Calculated properties

Formula  Symmetry  Functional  Superconducting temperature by anisotropic Eliashberg theory in r2SCAN, with any correction for spin-orbit coupling [K]
L12 Cu3Ag  Pm-3m  anisotropic Eliashberg theory in r2SCAN  0.0